Computed values

r2SCAN+rVV10 run on amorphous Si90B10 oxynitride with 20% N (remark: a learned potential made the glass) finished: average Born effective charge of B = 2.05 e, average Born effective charge of N = -1.92 e, average Born effective charge of O = -1.65 e, average Born effective charge of Si = 3.14 e
r2SCAN+rVV10 run on melt-quenched amorphous Zr0.5Bi0.3Ti0.2O1.85 (remark: a learned potential made the glass) finished: average Born effective charge of Bi = 4.24 e, average Born effective charge of O = -2.60 e, average Born effective charge of Ti = 4.60 e, average Born effective charge of Zr = 5.26 e
r2SCAN+rVV10 run on melt-quenched amorphous (B2O3)0.71(BaO)0.2(Al2O3)0.09 (remark: a learned potential made the glass) finished: average Born effective charge of Al = 2.72 e, average Born effective charge of B = 2.19 e, average Born effective charge of Ba = 2.60 e, average Born effective charge of O = -1.59 e
r2SCAN+rVV10 run on melt-quenched amorphous Al0.61Mg0.31Si0.08O1.385 (remark: a learned potential made the glass) finished: average Born effective charge of Al = 2.68 e, average Born effective charge of Mg = 2.02 e, average Born effective charge of O = -1.81 e, average Born effective charge of Si = 3.05 e
r2SCAN+rVV10 run on melt-quenched amorphous Si0.94B0.06O1.97 (remark: a learned potential made the glass) finished: average Born effective charge of B = 2.21 e, average Born effective charge of O = -1.60 e, average Born effective charge of Si = 3.20 e
r2SCAN+rVV10 run on melt-quenched amorphous Ta0.54Si0.25Zr0.21O2.27 (remark: a learned potential made the glass) finished: average Born effective charge of O = -2.28 e, average Born effective charge of Si = 3.85 e, average Born effective charge of Ta = 5.82 e, average Born effective charge of Zr = 5.19 e
r2SCAN+rVV10 run on melt-quenched amorphous Se88Si12 (remark: a learned potential made the glass) finished: average Born effective charge of Se = -0.31 e, average Born effective charge of Si = 2.27 e
r2SCAN+rVV10 run on amorphous Ti85Zr15 oxide (remark: a learned potential made the glass) finished: average Born effective charge of O = -2.66 e, average Born effective charge of Ti = 5.29 e, average Born effective charge of Zr = 5.61 e
r2SCAN+rVV10 run on melt-quenched amorphous Zn0.63In0.26Sn0.11O1.24 (remark: a learned potential made the glass) finished: average Born effective charge of In = 3.21 e, average Born effective charge of O = -2.11 e, average Born effective charge of Sn = 3.94 e, average Born effective charge of Zn = 2.15 e
r2SCAN+rVV10 run on amorphous Sn42Ga29In15Zn14 oxide (remark: a learned potential made the glass) finished: average Born effective charge of Ga = 3.04 e, average Born effective charge of In = 3.36 e, average Born effective charge of O = -2.07 e, average Born effective charge of Sn = 4.05 e, average Born effective charge of Zn = 2.18 e
r2SCAN+rVV10 run on melt-quenched amorphous Si0.6B0.4OxNy (N/(N+O) = 0.5) (remark: a learned potential made the glass) finished: average Born effective charge of B = 2.06 e, average Born effective charge of N = -2.07 e, average Born effective charge of O = -1.76 e, average Born effective charge of Si = 3.23 e
r2SCAN+rVV10 run on amorphous Sn65In26Al9 oxide (remark: a learned potential made the glass) finished: average Born effective charge of Al = 2.88 e, average Born effective charge of In = 3.36 e, average Born effective charge of O = -2.07 e, average Born effective charge of Sn = 4.06 e
r2SCAN+rVV10 run on melt-quenched amorphous Zn0.7Sn0.18In0.12O1.24 (remark: a learned potential made the glass) finished: average Born effective charge of In = 3.22 e, average Born effective charge of O = -2.08 e, average Born effective charge of Sn = 3.95 e, average Born effective charge of Zn = 2.13 e
r2SCAN+rVV10 run on melt-quenched amorphous Hf0.53La0.19Y0.19Si0.09O1.81 (remark: a learned potential made the glass) finished: average Born effective charge of Hf = 4.82 e, average Born effective charge of La = 4.18 e, average Born effective charge of O = -2.43 e, average Born effective charge of Si = 3.35 e, average Born effective charge of Y = 3.86 e
r2SCAN+rVV10 run on melt-quenched amorphous La0.52Hf0.48O1.74 (remark: a learned potential made the glass) finished: average Born effective charge of Hf = 4.78 e, average Born effective charge of La = 4.15 e, average Born effective charge of O = -2.57 e
r2SCAN+rVV10 run on melt-quenched amorphous Si0.54Al0.25B0.14Ti0.07O1.805 (remark: a learned potential made the glass) finished: average Born effective charge of Al = 2.72 e, average Born effective charge of B = 2.22 e, average Born effective charge of O = -1.66 e, average Born effective charge of Si = 3.24 e, average Born effective charge of Ti = 3.83 e
r2SCAN+rVV10 run on melt-quenched amorphous Al0.8Y0.2O1.5 (remark: a learned potential made the glass) finished: average Born effective charge of Al = 2.73 e, average Born effective charge of O = -1.93 e, average Born effective charge of Y = 3.59 e
r2SCAN+rVV10 run on melt-quenched amorphous Ag5Sb45Se50 (remark: a learned potential made the glass) finished: average Born effective charge of Ag = 1.04 e, average Born effective charge of Sb = 2.35 e, average Born effective charge of Se = -2.22 e
r2SCAN+rVV10 run on amorphous Sn53Si27Ga20 oxide (remark: a learned potential made the glass) finished: average Born effective charge of Ga = 3.03 e, average Born effective charge of O = -1.90 e, average Born effective charge of Si = 3.36 e, average Born effective charge of Sn = 3.95 e
r2SCAN+rVV10 run on Zn0.56Sn0.34W0.1Ox glass (remark: a learned potential made the glass) finished: average Born effective charge of O = -2.06 e, average Born effective charge of Sn = 4.05 e, average Born effective charge of W = 5.47 e, average Born effective charge of Zn = 2.23 e
r2SCAN+rVV10 run on melt-quenched amorphous Ge24Se24Si26Te26 (remark: a learned potential made the glass) finished: average Born effective charge of Ge = 1.32 e, average Born effective charge of Se = -1.65 e, average Born effective charge of Si = 1.54 e, average Born effective charge of Te = -1.25 e
r2SCAN+rVV10 run on melt-quenched amorphous Si0.3636N0.1818O0.4545 (remark: a learned potential made the glass; the cells have voids) finished: average Born effective charge of N = -2.03 e, average Born effective charge of O = -1.72 e, average Born effective charge of Si = 3.17 e
r2SCAN+rVV10 run on melt-quenched amorphous Zn0.57Si0.22Sn0.21O1.43 (remark: a learned potential made the glass) finished: average Born effective charge of O = -1.93 e, average Born effective charge of Si = 3.27 e, average Born effective charge of Sn = 3.86 e, average Born effective charge of Zn = 2.15 e
r2SCAN+rVV10 run on melt-quenched amorphous SiOxNy (N/(N+O) = 0.3) (remark: a learned potential made the glass; the cells have voids) finished: average Born effective charge of N = -2.04 e, average Born effective charge of O = -1.74 e, average Born effective charge of Si = 3.18 e
r2SCAN+rVV10 run on amorphous In71Si29 oxide (remark: a learned potential made the glass) finished: average Born effective charge of In = 3.22 e, average Born effective charge of O = -1.96 e, average Born effective charge of Si = 3.24 e
r2SCAN+rVV10 run on melt-quenched amorphous La0.5Lu0.5OxNy (N/(N+O) = 0.13) (remark: a learned potential made the glass) finished: average Born effective charge of La = 4.04 e, average Born effective charge of Lu = 3.42 e, average Born effective charge of N = -3.12 e, average Born effective charge of O = -2.58 e
r2SCAN+rVV10 run on melt-quenched amorphous Ge0.5Pb0.5O1.5 (remark: a learned potential made the glass) finished: average Born effective charge of Ge = 3.42 e, average Born effective charge of O = -2.11 e, average Born effective charge of Pb = 2.92 e
r2SCAN+rVV10 run on melt-quenched amorphous Si0.72Ca0.17Y0.11OxNy (N/(N+O) = 0.59) (remark: a learned potential made the glass) finished: average Born effective charge of Ca = 2.47 e, average Born effective charge of N = -2.38 e, average Born effective charge of O = -2.03 e, average Born effective charge of Si = 3.13 e, average Born effective charge of Y = 3.59 e
r2SCAN+rVV10 run on amorphous Sn76Zn24 oxide (remark: a learned potential made the glass) finished: average Born effective charge of O = -2.08 e, average Born effective charge of Sn = 4.11 e, average Born effective charge of Zn = 2.26 e
r2SCAN+rVV10 run on melt-quenched amorphous Si0.51B0.36Al0.13O1.755 (remark: a learned potential made the glass; the cells have voids) finished: average Born effective charge of Al = 2.74 e, average Born effective charge of B = 2.23 e, average Born effective charge of O = -1.60 e, average Born effective charge of Si = 3.25 e
r2SCAN+rVV10 run on amorphous Hf87Zr13 oxynitride with 6% N (remark: a learned potential made the glass) finished: average Born effective charge of Hf = 4.98 e, average Born effective charge of N = -3.08 e, average Born effective charge of O = -2.55 e, average Born effective charge of Zr = 5.14 e
r2SCAN+rVV10 run on melt-quenched amorphous Zr0.64Lu0.18La0.13Hf0.05O1.845 (remark: a learned potential made the glass) finished: average Born effective charge of Hf = 4.74 e, average Born effective charge of La = 4.27 e, average Born effective charge of Lu = 3.80 e, average Born effective charge of O = -2.53 e, average Born effective charge of Zr = 5.00 e